Compound	Symmetry	Case	Theory	Remark	Result
Hf5S2Se6Te2	P3m1	neutral Se vacancy (site 1 of 6), 45-atom cell	rVV10	-	electronic DOS in a window of about ±0.4 eV centered on the Fermi energy 0.333 states/eV per atom
ZnAs2	Pna21	-	B1WC	-	E<sub>onset</sub> (α = 10 μm⁻¹) 2.335 eV; reflectivity R(λ = 589 nm) 34.56 %; 589 nm refractive index 3.853; extinction coefficient at 589 nm 0.033; 193 nm refractive index 1.850; extinction coefficient at 193 nm 2.710
L12 Pt<sub>3</sub>In(311) surface	Pm-3m	4.8 Å film	MACE-MPA-0 (machine-learned potential)	-	E<sub>surf</sub> 1.5 J m⁻²
Ni<sub>3</sub>Cu<sub>2</sub>Al<sub>5</sub>(100) surface	Cmmm	8.1 Å film	r²SCAN	-	mean distance to the closest neighbouring atom 2.459 Å; film thickness measured between the outermost atomic centers 6.386 Å; minimum distance between any two atoms 2.395 Å
Mn<sub>2</sub>ZrWO<sub>8</sub>	Cmmm	-	HSE06	not the ground state	volume 12 Å^3/atom
K<sub>2</sub>YSbTe<sub>4</sub>	P2/m	-	r²SCAN	-	cell length a 7.829 Å; cell length b 4.490 Å; lattice parameter c 8.561 Å
Ni2In3	P-3m1	Y substituting for In (6-fold site), 16.7% Y	r²SCAN	-	electronic DOS in a window of about ±0.4 eV centered on the Fermi energy 0.384 states/eV per atom
Ta3Mo5	Im-3m	-	PET-OMat-S (machine-learned potential)	-	polycrystalline P-wave velocity 5.099 km/s; polycrystalline shear wave velocity 2.455 km/s; Θ<sub>D</sub> (elastic) 322.2 K
MoCo<sub>3</sub>Ni<sub>4</sub>(100) surface	I4/mmm	3.5 Å film	HSE06	doubtful	work function φ 4.3 eV
LaAuAsH	P3m1	Se substituting for As, 1 in 8	PBEsol	-	calculated occupied-unoccupied gap 0.000 eV
KInTe2	I4/mcm	(100) surface, 12.8 Å film	HSE06	-	electron affinity χ 3.7 eV
Au4SnGeSb2	Imma	-	optB88-vdW	doubtful: it includes the strain energy of another functional's geometry	formation enthalpy 0.1 eV per atom
Ru<sub>3</sub>RhAl<sub>4</sub>(110) surface	P4/mmm	10.5 Å film	r²SCAN	-	E<sub>surf</sub> 2.4 J m⁻²
La<sub>2</sub>Pd<sub>3</sub>AuSb<sub>4</sub>	C222	Si<sub>Sb</sub> (site 2 of 3), 1 in 12	HSE06	-	electronic DOS in a window of about ±0.4 eV centered on the Fermi energy 0.289 states/eV per atom
Hf2Se3Te	Cm	neutral Hf vacancy (next to 6 Se), 36-atom cell	rVV10	-	electronic DOS in a window of about ±0.4 eV centered on the Fermi energy 0.349 states/eV per atom
La<sub>2</sub>Fe<sub>2</sub>Al<sub>2</sub>C	C2/m	-	MACE-MPA-0 (machine-learned potential)	doubtful: it relaxed to a cell whose proportions differ from the given one's by over 8%; without LO-TO splitting	highest optical phonon frequency at Γ 815 1/cm
SrPdAl<sub>3</sub>(100) surface	I4mm	13.0 Å film	HSE06	-	work function φ 3.8 eV
NaBa<sub>3</sub>SbO<sub>6</sub>	R-3c	neutral V<sub>Na</sub>, 44-atom cell	PBEsol	-	total magnetization of the cell 0.949 μ_B; largest single-site spin moment (m<sub>max</sub>) 0.066 μ_B
Y<sub>8</sub>As<sub>3</sub>Te<sub>4</sub>Se	R-3m	neutral Te<sub>i</sub>, 32-atom cell, from the pure elements	HSE06	doubtful: it includes the strain energy of another functional's geometry	defect formation enthalpy ΔH<sub>f</sub> 2.6 eV
V<sub>2</sub>TiMoS<sub>8</sub>	Pmm2	neutral Mo<sub>V</sub> (site 1 of 2), 24-atom cell, from the pure elements	HSE06+D3(BJ)	doubtful: it includes the strain energy of another functional's geometry	defect formation enthalpy ΔH<sub>f</sub> 0.5 eV
LaPtPdAl<sub>2</sub>	P4/nmm	neutral Al<sub>Pt</sub>, 30-atom cell, from the pure elements	r²SCAN	-	defect formation enthalpy ΔH<sub>f</sub> 2.0 eV
Zr<sub>2</sub>Zn<sub>3</sub>Al<sub>3</sub>	Pmmm	-	SCAN	-	electronic DOS in a window of about ±0.4 eV centered on the Fermi energy 0.269 states/eV per atom
CaMgGa<sub>3</sub>(100) surface	I-4m2	8.5 Å film	r2SCAN+D4	doubtful	electronic DOS in a window of about ±0.2 eV centered on the Fermi energy 0.357 states/eV per atom
NaFeH<sub>3</sub>	P6<sub>3</sub>/mmc	Li<sub>Fe</sub>, 1 in 6	SevenNet-l3i5 (machine-learned potential)	-	substitution energy E<sub>sub</sub> -0.7 eV